1. Eu2Rh11H6 (space group P4/mmm, No. 123): r²SCAN (remark: the magnetic order is undecided) maximum local magnetic moment 6.66 μB, net magnetization 0.63 T, modulus of the electron spin polarization P(EF) 25 %, energy of the lowest non-ferromagnetic order relative to the ferromagnetic state 2 meV per magnetic atom
2. NiAs-type VS (space group P63/mmc): PBE density 5.18 g/cc, E_coh per atom 5.12 eV/atom, DOS(EF) 0.74 per eV per atom; vs experiment: density 4.89 g/cm³ (hexagonal, theoretical density)
3. chalcopyrite MgSiAs2: r2SCAN+rVV10 density 3.62 g/cc, energy above the convex hull of competing phases -21 meV atom⁻¹, E_coh per atom 3.60 eV/atom
4. LaIr2P2 (space group C2, No. 5): PBE enthalpy of formation -1.03 eV/atom
5. elpasolite Rb2NaGaF6: TASK calculated Eg^dir − Eg (TASK) 0.00 eV
6. ZnMnTi2O6 (space group R3, No. 146): HSE06 calculated bandgap energy 3.11 eV
7. MgVSi2O6 (space group C2/c, No. 15): PBEsol+DMFT at 600 K, paramagnetic largest equal-time local moment ⟨m_z²⟩^(1/2) from dynamical mean-field theory (DMFT) 3.01 μB, largest long-lived local moment of the paramagnet along a single axis from dynamical mean-field theory 2.9 μB, DMFT band gap in the paramagnetic phase 3.1 eV
8. orthorhombic BaPbO3: PBE calculated bandgap energy 0.21 eV
9. Rb2Be2O3 (space group Cmce): r2SCAN+rVV10 magnetic moment 0.00 μB/atom
10. HfTi2O6 (space group C2/m): r2SCANh mean atomic volume 11.8 Å3/atom
11. Cs2PbSn (space group C2/c, No. 15): r2SCAN+rVV10 enthalpy of formation -0.41 eV/atom
12. Bi2O3 (space group C2/c, No. 15): r²SCAN enthalpy of formation -1.24 eV/atom; vs experiment: Bi2O3 (P21/c): formation enthalpy -577 kJ/mol (298 K)
13. CrAsO4 (space group I41md, No. 109): a study of an altermagnet's splitting in HSE06 (with r2SCAN's k-mesh correction) mean altermagnetic spin-splitting energy calculated with the HSE06 hybrid functional 0.100 eV
14. Li7Zr2Tl3 (space group I4/mmm): r²SCAN (remark: the magnetic order is undecided) magnetic moment 0.00 μB/atom
15. Ti6PbBi (space group Pm-3, No. 200): PBEsol mean atomic volume 17.9 Å3/atom
16. ordered PbBr0.5Cl1.5 (space group Pmn21, No. 31): a fit to the RPA's screening (on r2SCAN's bands) screening parameter μ 1.22 Å⁻¹